Calculated properties

Compound	Space group	Case	Theory	Remark	Result
AgAuCuSn	P3m1, No. 156	(11$\bar{2}$0)-oriented surface, film thickness 4.2 Å	rev-vdW-DF2	doubtful	density of states within about 0.2 eV of the Fermi level 0.349 states/eV per atom
La$_{2}$NiCuGe$_{2}$	P$\bar{6}$m2, No. 187	(11$\bar{2}$0)-oriented surface, film thickness 8.3 Å	LDA	-	density of states within about 0.2 eV of the Fermi level 0.878 states/eV per atom
Mg$_{3}$CuAl$_{3}$Ge$_{2}$	P$\bar{6}$2m, No. 189	(10$\bar{1}$0)-oriented surface, film thickness 11.6 Å	AM05	-	density of states within about 0.2 eV of the Fermi level 0.266 states/eV per atom
TiNbMoCo	Imm2, No. 44	-	PBEsol	-	density of states within about 0.2 eV of the Fermi level 1.147 states/eV per atom; mean Fermi velocity 2.839 10⁵ m/s
Pt$_{2}$ZnGa$_{2}$	P4/mbm, No. 127	(100)-oriented surface, film thickness 10.4 Å	r2SCAN+SOC	-	density of states within about 0.2 eV of the Fermi level 0.431 states/eV per atom
BaLaTe2	R-3m	(11-20) surface, 11.6 Å film	PBEsol	doubtful	density of states within about 0.2 eV of the Fermi level 0.564 states/eV per atom
ZrAl2Si	I4/mmm	(100) surface, 9.6 Å film	r2SCAN+rVV10	-	density of states within about 0.2 eV of the Fermi level 0.354 states/eV per atom
TiSi	Cmmm	(010) surface, 8.3 Å film	LDA	-	density of states within about 0.2 eV of the Fermi level 0.882 states/eV per atom